Formula	Symmetry	Theory	Remark	Result
Ni9ZnSb2	P4/mmm	r2SCAN meta-GGA	metallic, and in good metals electrons carry most of the heat	bulk over shear modulus 2.21; longitudinal sound speed 5.59 km/s; transverse sound speed 2.97 km/s; mean sound speed 3.32 km/s; Debye temperature 432 K; minimum lattice thermal conductivity 1.2 W/(m K)
LaRh5SnP2	#123	r2SCAN meta-GGA	-	electrons per atom (filled shells, Sn 5s) 1.3; band centre from the Fermi level (filled shells, Sn 5s) -8.43 eV; electrons per atom (filled shells, Sn 5p) 2.6; band centre from the Fermi level (filled shells, Sn 5p) -3.66 eV; electrons per atom (filled shells, P 3p) 3.4; band centre from the Fermi level (filled shells, P 3p) -4.98 eV
filled skutterudite YbFe4P12	-	r2SCAN meta-GGA	-	electrons per atom (filled shells, Yb 5d) 2.3; electrons per atom (filled shells, Yb 4f) 13.6; band centre from the Fermi level (filled shells, Yb 4f) -0.89 eV; electrons per atom (filled shells, Fe 3d) 7.1; band centre from the Fermi level (filled shells, Fe 3d) -1.58 eV; electrons per atom (filled shells, P 3p) 3.4
Cs3TlAs2	#72	r²SCAN+rVV10	-	nearest neighbours (Tl–As) 2.81 Å; nearest neighbours (Cs–As) 3.57 Å
Tl2InI3	#71	HSE06 hybrid DFT	-	theoretical least direct gap 2.10 eV; theoretical band gap with spin-orbit coupling 1.86 eV; theoretical least direct gap with spin-orbit coupling 1.86 eV
K3Ni2Cl7	I4/mmm	r²SCAN+U shifted to the HSE06 gap	-	refractive index at long wavelengths 1.76; electronic permittivity 3.08; refractive index at 589 nm 1.80; birefringence at long wavelengths 0.013; birefringence at 589 nm 0.018; Abbe number 25
PtGaAl	#216	r2SCAN meta-GGA	-	shear modulus 33.3 GPa; Young's modulus 92.6 GPa; Poisson ratio 0.39; density 9.37 g/cm³; hydrostatic bulk modulus 141 GPa; universal anisotropy index 0.28
FrHgAmSe3	#63	r²SCAN+rVV10	-	theoretical band gap with spin-orbit coupling 0.00 eV